Calculated properties

[r2SCAN meta-GGA] Sr2MgGe2O7 in P-421m: electron density of states mass = 0.43 m_e, effective density of conduction states at 300 K = 7e+18 per cm³, distance to the next conduction band = 1.96 eV, hole mass = 9.2 m_e, hole density of states mass = 19 m_e, effective density of valence states at 300 K = 2.1e+21 per cm³
[r2SCAN meta-GGA] CuAgSr2F8 in P-1, #2: electron density of states mass = 15 m_e, effective density of conduction states at 300 K = 1.5e+21 per cm³, distance to the next conduction band of its spin = 3.51 eV, distance to the conduction bottom of the other spin = 1.09 eV, hole mass = 19 m_e, hole density of states mass = 9.9 m_e
[r2SCAN+rVV10] CdLiRbS2 in I-4m2, #119: electron density of states mass = 0.27 m_e, effective density of conduction states at 300 K = 3.6e+18 per cm³, distance to the next conduction band = 1.58 eV, hole mass = 1.2 m_e, hole density of states mass = 1.9 m_e, effective density of valence states at 300 K = 6.7e+19 per cm³
[r2SCAN+rVV10] Cs2NaLiSe2 in Ibam: electron density of states mass = 0.94 m_e, effective density of conduction states at 300 K = 2.3e+19 per cm³, distance to the next conduction band = 0.10 eV, hole mass = 1.7 m_e, hole density of states mass = 2.6 m_e, effective density of valence states at 300 K = 1.1e+20 per cm³
[r2SCAN meta-GGA] Fr3RhF6 in Fm-3m: electron density of states mass = 11 m_e, effective density of conduction states at 300 K = 8.5e+20 per cm³, distance to the next conduction band = 0.00 eV, distance to the next valence band = 0.00 eV
[r2SCAN meta-GGA] RhAgCaF6 in P42nm, #102: electron density of states mass = 8.0 m_e, effective density of conduction states at 300 K = 5.7e+20 per cm³, distance to the next conduction band = 0.00 eV, hole mass = 7.9 m_e, hole density of states mass = 7.4 m_e, effective density of valence states at 300 K = 5.1e+20 per cm³
[r2SCAN meta-GGA] Eu6Mg7H26 in C2/m: electron density of states mass = 0.92 m_e, effective density of conduction states at 300 K = 2.2e+19 per cm³, distance to the next conduction band of its spin = 0.08 eV, distance to the conduction bottom of the other spin = 0.49 eV, hole mass = 16 m_e, hole density of states mass = 9.0 m_e
[r2SCAN meta-GGA] silicon dioxide (SiO2) in Cmcm, #63: electron density of states mass = 0.64 m_e, effective density of conduction states at 300 K = 1.3e+19 per cm³, distance to the next conduction band = 1.64 eV, hole mass = 2.0 m_e, hole density of states mass = 4.3 m_e, effective density of valence states at 300 K = 2.3e+20 per cm³
[r2SCAN+U] Ti4Nd3O12 in Pnma, #62: electron density of states mass = 2.2 m_e, effective density of conduction states at 300 K = 8.1e+19 per cm³, distance to the next conduction band of its spin = 0.00 eV, hole mass = 19 m_e, hole density of states mass = 13 m_e, effective density of valence states at 300 K = 1.1e+21 per cm³
[r2SCAN+rVV10] InGaTe3 in Cc: electron density of states mass = 0.65 m_e, effective density of conduction states at 300 K = 1.3e+19 per cm³, distance to the next conduction band = 0.15 eV, hole mass = 0.40 m_e, hole density of states mass = 0.62 m_e, effective density of valence states at 300 K = 1.2e+19 per cm³
[r2SCAN meta-GGA] samarium orthoantimonate (SmSbO4) in P21/c, #14: electron density of states mass = 0.53 m_e, effective density of conduction states at 300 K = 9.8e+18 per cm³, distance to the next conduction band = 1.63 eV, hole mass = 6.8 m_e, hole density of states mass = 11 m_e, effective density of valence states at 300 K = 9.7e+20 per cm³
[r2SCAN meta-GGA] HfAgTmS4 in Imma, #74: electron density of states mass = 0.41 m_e, effective density of conduction states at 300 K = 6.7e+18 per cm³, distance to the next conduction band = 0.23 eV, hole mass = 0.56 m_e, hole density of states mass = 0.75 m_e, effective density of valence states at 300 K = 1.6e+19 per cm³
[r2SCAN+U+rVV10] Mn2SrCl6 in P-31m, #162: electron density of states mass = 13 m_e, effective density of conduction states at 300 K = 1.1e+21 per cm³, distance to the next conduction band of its spin = 0.00 eV, hole mass = 3.8 m_e, hole density of states mass = 6.3 m_e, effective density of valence states at 300 K = 3.9e+20 per cm³
[r2SCAN meta-GGA] AgCs5F6 in C2/m, #12: electron density of states mass = 0.58 m_e, effective density of conduction states at 300 K = 1.1e+19 per cm³, distance to the next conduction band = 1.79 eV, hole density of states mass = 25 m_e, effective density of valence states at 300 K = 3.2e+21 per cm³, distance to the next valence band = 0.76 eV
[r2SCAN meta-GGA] Cu3RbO2 in P-3m1, #164: electron density of states mass = 2.0 m_e, effective density of conduction states at 300 K = 7.2e+19 per cm³, distance to the next conduction band = 0.80 eV, hole mass = 1.1 m_e, hole density of states mass = 2.6 m_e, effective density of valence states at 300 K = 1.1e+20 per cm³
[r2SCAN meta-GGA] Ca2MnAs2 in Ibam: electron density of states mass = 0.80 m_e, effective density of conduction states at 300 K = 1.8e+19 per cm³, distance to the next conduction band of its spin = 0.02 eV, hole mass = 1.3 m_e, hole density of states mass = 2.1 m_e, effective density of valence states at 300 K = 7.4e+19 per cm³